With HSE06, we obtain for a defect pair of a lutetium atom occupying a hafnium lattice site and a lutetium atom occupying a hafnium lattice site in m-HfO2 (charge -1, spin 1/2, about C1 symmetry, nucleus: Lu with 7 O at 2.16 to 2.29 Å, part of the defect, 2.23 Å from the atom with the most spin) (remark: this charge is never the stable one; the isotropic part lacks core polarization) an isotropic hyperfine constant a_iso of lutetium-175 of -34.2 MHz and an anisotropic ¹⁷⁵Lu hyperfine constant b (A∥ = a + 2b) of -1.11 MHz.
With r²SCAN, we obtain for a (0001)-oriented SiO2 surface in P3_121, #152 (α-quartz structure, 16.2 Å slab, cut between atomic planes 0.54 Å apart, with O outermost on both sides, reconstructed in a cell of 4.91 × 8.51 Å, for the O atom 0.28 Å below the outermost atom) (remark: the slab may have begun to change phase, so it may depend on the thickness; the clean faces are a reconstruction, which may need heat to form; may depend on the slab's thickness) a net Bader charge of -1.62 e and a closest O-Si contact of 1.61 Å.
Calculations on oxygen vacancy (V_O) close to the interface between amorphous HfO2 and amorphous SiO2 (model 2) (5.3 Å into the amorphous SiO2 from interface 1, total charge 0, reaction: Si-Si + a free H atom → Si• + H-Si, or a bridge of H) with RPBE + transition-state theory with a kT/h prefactor (remark: one path at one site in one model; not checked against measurements) yield a log10 kr (s⁻¹, ZPE-corrected, T = 125 °C) of -6.3 and a log10 kr (s⁻¹, ZPE-corrected, T = 400 °C) of 1.8.
With HSE06, we obtain for a rhodium atom occupying an indium lattice site in ordered In0.25Al0.75P in P-43m, #215 (chemically ordered alloy, elemental reservoirs (Δμi = 0 for all species)) (remark: a hybrid suits this metal reservoir poorly; not checked against measurements) a formation energy E_f of the defect with charge -2 for a Fermi level at the top of the valence band of 4.96 eV.
Calculations on a defect pair of a substitutional aluminum dopant and a substitutional tellurium dopant in Si (net magnetization 0 μB (q = +1), 1 μB (q = 0)) with HISS (remark: depends on the cell's size; such barriers missed their lab check, and real ones can be far lower) yield an activation barrier for capture of an electron at charge +1, Marcus model of 0.01 eV.
With r²SCAN+rVV10, we obtain for the band of the Ru-O stretch of O bonded to Mo and Ru (one mode per cell) at the reacting site after the step MoO2Cl* → MoO2* + Cl* (earlier: MoO2Cl2 dissociates at its bond to Cl) on bare Ru(0001) (1.0 nm² cell) (remark: such values missed their lab check in r2SCAN+rVV10; the product may have lower forms) a harmonic frequency ω of 392 cm^-1.
With PBEsol ΔSCF on r²SCAN+rVV10 geometries, we obtain for a Hf atom (in C12H27HfO3; bonded to 3 O, and to 2 O of the surface) of reacted Hf(OtBu)4 (split into C12H27HfO3 (on O) and C4H9O (on Mo)) on Mo(110) with one threefold-site O atom per two top-layer Mo atoms (2×1 periodicity) (surface coverage 0.55 nm⁻²) (remark: not checked against measurements; other products may be lower; less sure for a transition metal in a compound) a core-level Hf 4f7/2 binding-energy shift (relative to Hf bonded to 4 O in gaseous Hf(OtBu)4, after adding the adsorbate-free surface's work function) of 0.00 eV.
With transition-state theory on RPBE with r²SCAN+rVV10's prefactor, we obtain for one Ir adatom on strained Au(111) (εxx = εyy = +1.5%) (remark: not checked against measurements; functionals disagree on its spin; the prefactor is assumed, and may be tenfold off) an adatom-surface atom exchange rate per path at 25 °C of 740000 s⁻¹, an adatom-surface atom exchange rate per path at 100 °C of 1.5e+07 s⁻¹, an adatom-surface atom exchange rate per path at 250 °C of 4.8e+08 s⁻¹ and an adatom-surface atom exchange rate per path at 400 °C of 3.2e+09 s⁻¹.
Calculations on a Ga atom (with a share of the trapped electrons; neighbours O at 1.92, 1.92 and 1.99 Å; nearest metal In at 2.72 Å; 2.61 Å from the defect) at interstitial H (charge -1; as a hydroxyl; nearest metals Ga at 2.3 Å, Ga at 2.4 Å, In at 2.5 Å, Ga at 2.6 Å and In at 2.9 Å) in amorphous multicomponent oxide with In, Ga and Zn cations in a mole ratio of 1:2:1 with r²SCAN (remark: not checked against measurements; a learned potential made the glass; metals trap two of the electrons, and in HSE06 such forms are almost never as stable as charge +1; includes a lasting rearrangement of the glass; without the cell's charged background, about 0.2 eV higher per unit of positive charge; with the core hole its sign may differ) yield an initial-state Ga 1s core-level binding energy shift relative to the Ga average in the defect-free film of 0.56 eV and an initial-state Ga 1s core-level shift (CLS) from the same atom's binding energy in the pristine structure of 0.42 eV.